First-principles data

Rh(CH2CHCH) on Al/Rh-terminated RhAl(110) with 11.9 preadsorbed Al atoms/nm², supercell area of 1.01 nm²; RPBE//rev-vdW-DF2 (remark: the same calculation in rev-vdW-DF2 missed its lab check on clean surfaces); energy of formation from Rh(s), CH4(g) and H2(g): 2.04 eV
O-site Cl dopant in amorphous InGaZnO (In/Ga/Zn = 2/1/2), on O site, pre-defect bond distances to Zn/In/In = 1.98/2.08/2.09 Å, E_C − E_F = 0, w.r.t. ½Cl2 and ½O2; r2SCAN (remark: a learned potential made the glass; not checked against measurements; one site in one model); formation energy of the defect in the +1 charge state: 0.86 eV
molecular O2 interstitial defect in amorphous InZnO (In/Zn = 1/2), at a site beside a void where it rests at charge 0 as a triplet O2 molecule, with O bonded to Zn at 2.44 Å, and O bonded to Zn at 2.21 Å, Zn at 2.38 Å, Fermi level at the conduction band minimum, against O2 gas; HSE06 (relaxed in HSE06) (remark: a learned potential made the glass; not checked against measurements, and a related check on crystals missed; without dispersion; one site in one model); formation energy of the defect in the -1 charge state: 0.48 eV; formation energy of the defect in the -2 charge state: 0.48 eV
adsorbed HCO on Ru(0001) (cyclopentadienyl precoverage 1.3 nm⁻²), supercell area of 1.59 nm²; RPBE//rev-vdW-DF2 (remark: the same calculation in rev-vdW-DF2 missed its lab check on clean surfaces; an adsorbed state may be short-lived); formation energy relative to CH4(g), H2O(g) and H2(g): 1.84 eV
interstitial H near the interface of Si2N2O on Si(001), 0.1 Å into the amorphous Si2N2O from interface 2, bonded to 1 N at charge +1, bonded to 1 Si at charge -1, Fermi level at the VBM of Si, against H2 molecules; HISS (remark: one site in one model; not checked against measurements); formation energy, charge state 0: 1.18 eV
ZrBr adsorbed on Si-terminated ZrSi2(021) (c < a < b); RPBE//rev-vdW-DF2 (remark: the same calculation in rev-vdW-DF2 missed its lab check); energy of formation from Zr(s), HBr(g) and H2(g): -2.59 eV
HCO on PF3-precovered Rh(111) (3.0 PF3/nm²), supercell area of 1.01 nm²; RPBE//rev-vdW-DF2 (remark: the same calculation in rev-vdW-DF2 missed its lab check on clean surfaces); formation energy relative to CH4(g), H2O(g) and H2(g): 1.99 eV
CHCN on the (001) face of Al/Cu-terminated η2-CuAl in the b < c < a setting; r²SCAN+rVV10//rev-vdW-DF2 (remark: the same calculation in rev-vdW-DF2 missed its lab check); formation energy relative to CH4(g), NH3(g) and H2(g): 3.09 eV